{"compound": "t-hafnia", "method": "PBE+U", "electron effective mass [mₑ]": 0.86}
{"compound": "LaAsTe₃", "space_group": "P2₁/m", "method": "MACE-MPA-0 (machine-learned potential)", "remark": "doubtful: it relaxed to a cell whose proportions differ from the given one's by over 8%", "E_f [eV atom⁻¹]": -0.8}